DFT results

Task: estimate the RPBE//rev-vdW-DF2 result for ZrF* decomposition to Zr* + F* on Si-terminated ZrSi2(021) (axis convention c < a < b).
Answer: activation barrier from the adsorbed reactant 1.78 eV

Task: estimate the rev-vdW-DF2 result for HCN* → CN* + H* on Si-terminated Mo3Si(110) with 17.7 Si/nm² preadsorbed (in-plane cell area 1.35 nm²) (remark: this method missed its lab check on clean surfaces' barriers; the surface itself rearranges; the search may have missed a lower arrangement of the layer; the saddle is mainly another motion than the bond's breaking).
Answer: activation barrier from the adsorbed reactant 1.51 eV and energy of the transition state relative to the gas-phase reactant 0.05 eV

Task: estimate the r2SCAN+rVV10//rev-vdW-DF2 result for the reaction SiHCl3* → SiHCl2* + Cl* on Si-terminated NiSi2(111) precovered with 1.7 PF3 per nm² (in-plane cell area 1.15 nm²) (remark: the same calculation in rev-vdW-DF2 missed its lab check on clean surfaces' barriers; DFT didn't follow the whole path).
Answer: activation barrier from the adsorbed reactant 0.57 eV and energy of the transition state relative to the gas-phase reactant 0.14 eV

Task: estimate the RPBE//rev-vdW-DF2 result for *RhCl3 → *RhCl2 + *Cl on Rh(111) predosed with silicon to 9.9 atoms nm⁻² (in-plane cell area 1.01 nm²) (remark: a bond is so stretched that an adsorbate may be little more than its pieces; it may split as it lands).
Answer: activation barrier from the adsorbed reactant 0.17 eV